Computed values

[LDA] Al₃CuPt (P3m1), neutral vacant Pt site, relative to the pure elements, supercell of 30 atoms (remark: doubtful: it includes the strain energy of another functional's geometry): E_f = 3.50 eV
[rev-vdW-DF2] WNbTe₄ (P6̄m2), neutral vacant W site, relative to the pure elements, supercell of 24 atoms: E_f = 2.23 eV
[PET-OMat-S (machine-learned potential)] HfZrO4 (Cmmm), neutral Hf vacancy, 24-atom cell, from the pure elements: E_f = 16.99 eV
[PET-OMAD-S (machine-learned potential)] BiIn₂ (P6₃/mmc), neutral vacant In site (11-fold site), in the indium-rich limit, using a cell of 36 atoms: E_f = 0.47 eV
[RPBE] TiSrGeO₅ (P2₁/c), neutral vacant Sr site, relative to the pure elements, supercell of 32 atoms (remark: doubtful: it includes the strain energy of another functional's geometry): E_f = 9.49 eV
[PBEsol] Sn₄As₃ (R3̄m), neutral Sn self-interstitial, in the tin-rich limit, using a cell of 28 atoms: E_f = 2.00 eV
[MACE-MPA-0 (machine-learned potential)] Al₂CaCGe (P3m1), neutral vacant Ge site, relative to the pure elements, supercell of 30 atoms (remark: doubtful: it relaxed to a cell whose proportions differ from the given one's by over 8%): E_f = 0.61 eV
[MACE-MPA-0+D3(BJ) (machine-learned potential)] Sb₂SeTe₂ (P1), neutral Te on the Se site (3-fold site), relative to the pure elements, supercell of 30 atoms: E_f = 0.25 eV
[SevenNet-0 (machine-learned potential)] ordered Hf₀.₂₅Zr₀.₅Ti₀.₂₅O₂ (I4̄), neutral Cu at an interstitial site, relative to the pure elements, supercell of 24 atoms: E_f = 3.81 eV
[AM05] WGeSi (Fmm2), neutral Si on the Ge site (next to 1 Ge, 4 Si and 5 W), relative to the pure elements, supercell of 27 atoms (remark: doubtful: it includes the strain energy of another functional's geometry): E_f = -0.60 eV
[r2SCAN] La₂O₃ (C2/m), neutral vacant O site (4-fold site), -2.4% biaxial (101̄0) strain, 30-atom supercell, O-rich conditions: E_f = 6.86 eV
[PBE] MgCdZn2O4 (P3m1), neutral O vacancy (next to 4 Zn), 32-atom cell, from the pure elements (remark: doubtful: it includes the strain energy of another functional's geometry): E_f = 3.57 eV
[PBEsol] ordered Ga₀.₇₅Al₀.₂₅N (Cmm2), neutral Ga on the Al site, biaxially strained by +1% in the (110) plane, supercell of 32 atoms, pure-element chemical potentials (remark: doubtful: it includes the strain energy of another functional's geometry): E_f = 1.77 eV
[revPBE+D3(BJ)] Lu3GaO6 (R-3), neutral Ga vacancy (site 2 of 2), 40-atom cell, from the pure elements (remark: doubtful: it includes the strain energy of another functional's geometry): E_f = 8.96 eV
[PBE] In5GaP4As2 (P1), neutral P vacancy (site 2 of 4), 24-atom cell, from the pure elements (remark: doubtful: it includes the strain energy of another functional's geometry): E_f = 1.95 eV
[revPBE] Al₅Cu₄Ir (P4/m), neutral vacant Cu site, relative to the pure elements, supercell of 30 atoms (remark: doubtful: it includes the strain energy of another functional's geometry): E_f = 0.10 eV
[PBE] TiSiC₂ (R3m), neutral vacant Ti site, relative to the pure elements, supercell of 28 atoms: E_f = 7.36 eV
[r2SCAN+rVV10] Pt₃S₂Se₄ (C2/m), neutral Pt on the S site, relative to the pure elements, supercell of 27 atoms: E_f = 1.25 eV
[LDA] rutile GeO2 (P42/mnm), neutral F interstitial, 24-atom cell, O-rich (remark: doubtful: it includes the strain energy of another functional's geometry): E_f = 2.38 eV
[LAK] SiAl2 (P-3m1), neutral Si vacancy, 27-atom cell, Al-rich: E_f = 0.12 eV
[PBEsol] Heusler InCu₂La, neutral In on the La site, relative to the pure elements, supercell of 32 atoms (remark: doubtful): E_f = 1.35 eV
[PBEsol] ordered In₀.₅Ga₀.₃₇₅Al₀.₁₂₅N (Cm), neutral Cu at an interstitial site, relative to the pure elements, supercell of 32 atoms: E_f = 3.47 eV
[r2SCAN] Mo₂Zr Laves phase, neutral B at an interstitial site, in the zirconium-rich limit, using a cell of 24 atoms: E_f = 1.31 eV
[r2SCAN+rVV10] ordered MoS₀.₅Te₁.₅ (P3m1), neutral vacant S site, relative to the pure elements, supercell of 24 atoms (remark: doubtful: it includes the strain energy of another functional's geometry): E_f = 3.72 eV